DFT results

| compound | symmetry | system | method | remark | result |
|---|---|---|---|---|---|
| gas-phase electron-impact dissociative ionization V(NH₂) + e⁻ → V⁺ + NH₂ + 2e⁻ | - | - | B2GP-PLYP-D3(BJ)//ωB97X-D3(BJ) | not checked against measurements | reaction threshold energy from thermochemistry at 0 K 9.91 eV |
| rutile TiO₂ | - | bromine replacing oxygen | DD-RSH-CAM | this method missed its lab check on levels | zero-phonon line (ZPL) for hole capture at q = 0 3.47 eV; lattice reorganization energy λ (h⁺ capture, initial q = 0) 0.94 eV; mean phonon energy E_ph for capture of a hole by the 0 charge state 84 meV; Huang–Rhys factor S (lower bound, hole capture, q = 0) 11.3; classical NMP hole-capture barrier (initial charge state 0) 1.68 eV; luminescence band maximum for radiative capture of a hole by the defect with charge 0 2.52 eV |
| bare GaAs(110) | - | O atom (in ClMoO2; bonded to Mo, and to Ga of the surface; one of 2 alike) of the adsorbed product of the step MoO2Cl2 → MoO2Cl* + Cl*, coverage 0.74 per nm² | r²SCAN ΔSCF on r²SCAN+rVV10 geometries | not checked against measurements; the product may have lower forms; less sure, as electrons probably drifted into a level that the hole pulls down | O 1s BE shift (reference: O attached to Mo in MoO₂Cl₂ vapor) -2.34 eV; final-state component ΔE_final of the O 1s shift from O bonded to Mo in MoO₂Cl₂ gas -2.69 eV |
| gaseous WSCl⁻ | - | triplet, anion of: chlorosulfidotungsten | ωB97X-D3(BJ) | a ground state's spin is unsure | ω_1 (harmonic, 4 modes in ascending order) 41 cm⁻¹; ω_2 (harmonic, 4 modes in ascending order) 42 cm⁻¹; ω_3 (harmonic, 4 modes in ascending order) 326 cm⁻¹; ω_4 (harmonic, 4 modes in ascending order) 532 cm⁻¹ |
| surface reaction Rh(acac)2(ads) + H(ads) → Rh(acac)(ads) + Hacac(ads) on Rh(111) | - | Hacac: acetylacetone (enol), acac: acetylacetonate | optB88-vdW//rev-vdW-DF2 | the same calculation in rev-vdW-DF2 missed its lab check; only an estimate, as no saddle converged | activation energy relative to the separately adsorbed reactants 1.56 eV |
| bare Si(001)-2×1 in a supercell containing four dimers | - | neutral Al atom on Si's site, cell cross-section 1.18 nm² parallel to the surface | rev-vdW-DF2//r²SCAN+rVV10 | r2SCAN+rVV10 missed its lab check; may include the trapping of the dopant's carrier | segregation energy from layer 9 to the surface layer, negative if favorable -0.94 eV; E_seg(9→2), negative = favourable -0.40 eV; E(layer 3, between dimer rows) − E(layer 9) -0.28 eV; energy of the atom in the third layer under a dimer row relative to the ninth layer -0.56 eV; segregation energy to the 4th atomic layer from the 9th, between the dimer rows (negative = energetically favored) -0.10 eV; segregation energy to the 4th atomic layer from the 9th, under a dimer row (negative = energetically favored) 0.16 eV |
| gaseous Rh(OH) | - | name: hydroxorhodium | B2GP-PLYP-D3(BJ)//ωB97X-D3(BJ) | not checked against measurements; a ground state's spin is unsure | AIE 8.39 eV; adiabatic electron affinity E_ea 0.96 eV |
| TeEt2 adsorbed on bare Cu(111) | - | molecular adsorbate, areal density 1.14 nm⁻² | rev-vdW-DF2 | the same calculation in r2SCAN+rVV10 missed its lab check | E_slab+ads − E_slab − E_ads,free -1.30 eV |
| InGaZnO₄ (amorphous) | - | O atom (bonded to 2 In and 2 Ga; 3.00 Å from the defect) at an O vacancy (charge 0; the missing O was bonded to 1 In, 1 Ga and 1 Zn; nearest metals In at 1.4 Å, Ga at 1.6 Å, Zn at 2.3 Å, Zn at 2.8 Å and Zn at 3.0 Å) | r2SCAN | such values missed their lab check; a learned potential made the glass | C_Q (e²qQ/h) of ¹⁷O 2.27 MHz; EFG asymmetry parameter η 0.39 |
| 3C-SiC | - | hafnium replacing carbon, BTE-RTA, T = 300 K, n_def = 1 × 10^20 cm^-3, charge q = +2, Hf relaxed into a vacancy–Hf_i-like complex, phonon–electron scattering omitted | PBEsol (partly with r²SCAN force constants) + T-matrix and Boltzmann transport | the same calculation in r2SCAN missed its lab check on dopants that give free carriers; the defect's scattering is probably a little low; may not be converged in the phonon mesh; from a small supercell, whose images affect the defect strongly | cut-off frequency below which phonon modes account for 50% of the lattice heat conduction 1.8 THz; MFP at the 50% point of the phonon thermal conductivity accumulation function 1400 nm |
| O-terminated TiN(111) with 1 ML O on the sites of the next N layer and H on 1/3 of the O atoms | - | acetylacetone (enol) adsorbed, cell footprint 0.93 nm² | transition-state theory on r²SCAN+rVV10 | not checked against measurements | Arrhenius activation energy of molecular desorption at 250 °C 0.96 eV; log10 of the frequency factor for molecular desorption in s⁻¹ at 250 °C 18.1; log10 of the first-order rate constant for molecular desorption in s⁻¹ at 150 °C 6.6; log10 of the first-order rate constant for molecular desorption in s⁻¹ at 250 °C 8.8; log10 of the first-order rate constant for molecular desorption in s⁻¹ at 350 °C 10.3; log10 of the first-order rate constant for molecular desorption in s⁻¹ at 450 °C 11.3 |
| aqueous conversion of [CeF2(OH)(H2O)2] (distorted trigonal bipyramidal, doublet) to [CeF2(OH)(H2O)3] (octahedral, doublet) | - | atom balance closed with H2O(liq) | LC-ωPBE-D3(BJ)/SMD//B3LYP-D4 with no outer waters | not checked against measurements | standard Gibbs free energy change at 25 °C 7.9 kJ mol⁻¹ |
| interstitial Ga in a-SiCN:H with 39 at.% H | - | charge state q = +1, electron chemical potential at midgap, average over the cells' most stable sites | r²SCAN+rVV10 on r²SCAN geometries | not checked against measurements; the glass is a bond-switching model; the glass settled further in some cells | E_sol (ref. bulk Ga) 1.44 eV; E_sol (ref. free Ga atom) -1.59 eV |
| gas-phase dissociative ionization e⁻ + Sb(OMe)3 → Sb(OMe)2⁺ + OCH3 + 2 e⁻ | - | - | r²SCAN-D4//ωB97X-D3(BJ) | not checked against measurements | reaction threshold energy from thermochemistry at 0 K 10.00 eV |
| bare amorphous HfO2 | - | reaction Hf* + 4 Hacac(g) → Hf vacancy holding 4 H + Hf(acac)4(g) at a top Hf atom (originally bonded to 5 O), 1.19 nm² cell | HSE06-D3(BJ)//r²SCAN+rVV10 | r2SCAN+rVV10 missed its lab check on which materials etch; one patch of a glass that a learned potential made | ΔE_overall per atom removed -3.55 eV |
| Mo cluster of 3 atoms on the Si(111) surface, each top Si site bearing a single CH₃ | - | non-reacted adsorption configuration | rev-vdW-DF2 | the same calculation in r2SCAN+rVV10 missed its lab check; rests on an intact structure that is metastable against reacting with the surface; the flat form isn't level | energy of the heaped or upright form less the flat-lying form -0.03 eV |
| gaseous GeF2(NH2)2 | - | name: diaminodifluorogermane | ωB97M-V//ωB97X-D3(BJ) | - | Ge 4p weight in the excess-electron MO of the relaxed anion 30 %; Ge 4s weight in the excess-electron MO of the relaxed anion 26 %; F 2p weight in the excess-electron MO of the relaxed anion 16 %; N 2p weight in the excess-electron MO of the relaxed anion 15 %; excess-electron MO fraction outside the free atoms' occupied AO shells (optimized anion) 6 %; root-mean-square orbital radius r_rms of the excess electron (relaxed anion) 1.9 Å |
| hydrolytic Si–N scission by liquid H2O in a SiH(OH)₂-NHSiH₃ cluster representing silicon nitride | - | direct mechanism in pure water, no adduct, 3 extra explicit H2O | ωB97M-V/SMD//B3LYP-D4 | this method missed its lab check; ωB97M-V's Si-N barriers are far below those from measured etch rates | Gibbs free energy barrier at 25 °C (largest rise from the reactants or any preceding minimum) 82.6 kJ mol⁻¹; per-bond log10 TST rate (rate in s⁻¹) in water alone at T = 25 °C -1.7 |
| monoclinic (P21/c) HfO2 with Pr on 12.5% of the cation sites and compensating vacancies on 3.12% of the O sites | - | stress-free, one quasi-random Hf28Pr4O62 cell | r²SCAN+rVV10 | - | calculated density 9.585 g/cm3; effective phonon frequency of the polar modes 325 cm⁻¹ |
| gas-phase reaction AlF3 → AlF2 + F | - | - | a collision-limit estimate on r²SCAN-D4//PBE0-D3(BJ) | not checked against measurements | log10(k∞,max/s⁻¹) at 200 °C -51.8; log10(k∞,max/s⁻¹) at 300 °C -39.7; log10(k∞,max/s⁻¹) at 400 °C -31.2 |
| the gas-phase dissociative ionization e⁻ + TeEtCl → TeEt + Cl⁺ + 2 e⁻ | - | - | r²SCAN-D4//ωB97X-D3(BJ) | not checked against measurements | reaction threshold energy from thermochemistry at 0 K 15.70 eV |
| Zr(MeCp)2 adsorbed on Si-terminated ZrSi2(021) (axes c < a < b) | - | - | RPBE//rev-vdW-DF2 | the same calculation in rev-vdW-DF2 missed its lab check | formation energy with Zr(s), CH₄(g) and H₂(g) as reference states 12.18 eV |
| B3 AlP | - | chlorine replacing phosphorus, using elemental reference phases for the atomic chemical potentials | r²SCAN with HSE06 band edges | not checked against measurements | defect formation energy E^f for a mid-gap Fermi level 0.62 eV; favoured charge state with the Fermi energy at the middle of the band gap 2 e |
| gaseous InMe2 | - | name: dimethylindium | ωB97M-V without VV10//ωB97X-D3(BJ) | not checked against measurements | mean electronic polarisability at zero frequency 11.7 Å3 |
| amorphous Al2O3 with 7.2 OH per nm² | - | reaction C6H15OSi* + H* → C6H16OSi at a full inhibitor layer of butyl(dimethylamino)dimethylsilane (bound by SiMe2(nBu)(NMe2) + H* → SiC6H15* + C2H7N; 2.7 per nm²), 1.11 nm² cell | ωB97M-V//r²SCAN+rVV10 | r2SCAN+rVV10 missed its lab check on layers' densities and losses; one patch of a glass that a learned potential made; the slab has a lower form | reaction barrier 0.53 eV; E_rxn, adsorbed final state 0.29 eV; reaction energy to the separated products 1.66 eV; ΔE_des (gaseous product) 1.38 eV |
| Sb-doped Si₃Ge (P-4m2, 2.08% of Si sites substituted, 7.5×10²⁰ cm⁻³) | - | ordered alloy, periodic array of neutral dopants, site beside 2 Si and 2 Ge, at the undoped r2SCAN lattice, site symmetry mm2, no spin-orbit coupling | HSE06 on r²SCAN geometries | not checked against measurements; another form is close in energy, and other methods may prefer it | energy of the conduction valley at 0.33 of the way from Γ to Z relative to the band edge (undoped host) 0.179 eV; change on doping in the energy of the conduction valley at 0.33 of the way from Γ to Z relative to the band edge -0.002 eV |
| SrSnO₃ with the perovskite structure | - | film orientation: (001), biaxial strain: -3%, space group: I4/mcm, axes: pseudocubic with a ≤ b, single domain, fixed strain, 0 K | PBEsol | not checked against measurements; its symmetry isn't settled | cross-plane relative permittivity ε_r from the D–E chord between ±1 MV/cm 17.9; field-induced polarization perpendicular to the film at 1 MV/cm 1.50 μC cm⁻²; capacitive energy density at 1 MV/cm (E ⊥ film plane) 0.75 J/cm³ |
| PtAl | P2₁3, cubic | free-standing 1.71 nm thick (100) film, 14 atomic layers, both surfaces Al/Pt-terminated and cut 0.92 Å above the next Al/Pt plane, T = 300 K, transport along the lower-conductivity in-plane <100> direction | PBEsol + non-self-consistent spin-orbit coupling on rescaled r²SCAN geometries | not checked against measurements | width-normalized ballistic conductance at ΔE_F = -0.2 eV 4.85 G₀/nm; width-normalized ballistic conductance at ΔE_F = -0.1 eV 4.24 G₀/nm; width-normalized ballistic conductance at ΔE_F = +0.1 eV 5.33 G₀/nm; width-normalized ballistic conductance at ΔE_F = +0.2 eV 6.10 G₀/nm |
| TaN | P-6m2, hexagonal | free-standing 1.78 nm thick (10-10) film, Ta-terminated upper face, dissimilar lower face, 14 atomic layers | r2SCAN | this method missed its lab check on elements' work functions | (Φ_top + Φ_bottom)/2 5.50 eV |
| an O vacancy in amorphous In-Ga oxide (In:Ga = 1:1) | - | - | HISS | a learned potential made the glass; not checked against measurements | standard deviation across samples of the thermodynamic (+2/0) transition level, each charge state at its most stable site 0.18 eV |
| gas-phase dissociation GeMe3(StBu) → GeMe2(StBu) + CH3 | - | - | B2GP-PLYP-D3(BJ)//ωB97X-D3(BJ) | not checked against measurements | bond dissociation energy at 0 K 3.25 eV |
| S-for-N substitution in a suspended h-BN monolayer | - | - | r²SCAN+rVV10 | the conduction band edge is a weakly bound state; such values missed their lab check | (1+/0) CTL below the CBM 2.52 eV; (0/1−) CTL below the CBM 0.90 eV |